DFT results

We ran r2SCAN+rVV10 on the reaction CHO2* → CHO* + O* at a full inhibitor layer of HCOOH (bound by HCOOH → CHO2* + ½ H2; 7.4 per nm²) on bare W(110) (1.48 nm² cell) and found that its dTS(C–O) of the bond cleaved in the reaction is 1.98 angstrom and its lower bound on ν_imag of the transition state is 268 cm⁻¹.
When the reaction Ru(tmm)(CO)3 → RuC7H6O3* (in which its C bonds to the surface's O; Ru(tmm)(CO)3 = tricarbonyl(trimethylenemethane)ruthenium) on hydroxylated monoclinic ZrO2(-111), with 4.5 bridging OH per nm² (1.33 nm² cell) is calculated with r2SCAN+rVV10, the C–O separation at the saddle point for the bond that forms is 1.72 angstrom and the lower bound on ν_imag of the transition state is 201 cm⁻¹.
We ran r2SCAN+rVV10 on the reaction O-Hf(C5H5)(NMe2)2* + O3 → O-Hf(NMe2)2(C5H5O3)* (oxidant's insertion; following O-H* + HfCp(NMe2)3 → O-Hf(C5H5)(NMe2)2* + HNMe2; the grafted Hf is bonded to one O of the surface) on α-cristobalite SiO2(101) with 4.9 single Si-OH groups per nm² (surface cell area 1.63 nm²) and found that its distance between C and O at the transition state, the shorter of two bonds the reaction forms is 1.66 angstrom, its TS bond distance C-O, longer of the two bonds formed in the reaction is 2.67 angstrom and its lower bound on the magnitude of the imaginary frequency at the transition state is 245 cm⁻¹.
We ran r2SCAN+rVV10 on the reaction O-Hf(C5H5)(NMe2)2* + O3 → O-Hf(C5H5)(NMe2)(NMeCH2-OOOH)* (oxidant's insertion; following O-H* + HfCp(NMe2)3 → O-Hf(C5H5)(NMe2)2* + HNMe2; the grafted Hf is bonded to two O of the surface) on monoclinic HfO2(-111) with hydroxyl coverages of 2.3 OH/nm² (terminal) and 2.3 OH/nm² (bridging) (surface cell area 1.31 nm²) and found that its R(C-O) in the transition-state geometry, new bond is 3.36 angstrom, its R(H-O) in the transition-state geometry, new bond is 1.28 angstrom, its d(C–H) at the TS (bond cleaved) is 1.30 angstrom and its lower bound on the magnitude of the imaginary frequency at the transition state is 973 cm⁻¹.